Simulation summary

r²SCAN gives Co2Pd6Ni(010) (Fmmm, No. 69) (thickness t = 11.1 Å) a calculated electronic band gap of 0.00 eV.
r2SCAN+rVV10 gives a Nb-for-Pt substitution in L12 MnPt3 (Pm-3m, No. 221) (1 out of 24) a D(E) averaged from about 0.4 eV below to about 0.4 eV above E_F of 0.574 states/eV per atom, a spin polarization near the Fermi level of 10.64 % and a largest single-site spin moment (m_max) of 4.115 μB.
HSE gives the (100) surface of Ru5Ir4 (I4/mmm) (8.0 Å film) (remark: doubtful: it includes the strain energy of another functional's geometry) a surface energy of 3.36 J/m2.
r²SCAN predicts that the (110) surface of AgCu7 (P4/mmm) (9.2 Å film) has a work function φ of 4.39 eV.
HSE gives a Zr-for-Lu substitution in LuMoO4 (C2/c, No. 15) (1 out of 4) a M_tot per cell of 5 μB and a largest single-site spin moment (m_max) of 0.987 μB.
r²SCAN predicts that the (111) surface of Y3Al (Pm-3m) (5.4 Å film) has an average nearest-neighbor distance of 3.153 angstrom, a film thickness (nucleus to nucleus) of 2.867 angstrom and a minimum interatomic distance of 3.153 angstrom.
GGA-PBEsol predicts that SrCuP (P-6m2, No. 187) has a minimum optical phonon frequency ω_min at the Γ point (imaginary modes negative) of 131.8 1/cm.
HSE predicts that BaSe2S(100) (P-42_1m, No. 113) (thickness t = 14.1 Å) has a calculated smallest direct gap of 2.001 eV.
HSE gives Li5NBr2 (Immm, No. 71) a calculated smallest direct gap of 3.441 eV.
HSE predicts that a Ga-for-Mg substitution in MgAg2GeO4 (I-4, No. 82) (1 out of 4) (remark: doubtful: it includes the strain energy of another functional's geometry) has a ΔE_sub of 2.12 eV.
MACE-MPA-0 (machine-learned potential) predicts that the (100) surface of Ir3RhIn4 (I4/mmm) (9.1 Å film) has a surface energy of 1.08 J/m2.
r²SCAN predicts that ordered Hg0.75Zn0.25Se (I-42m, No. 121) has an average volume per atom of 27.6 Å³ per atom.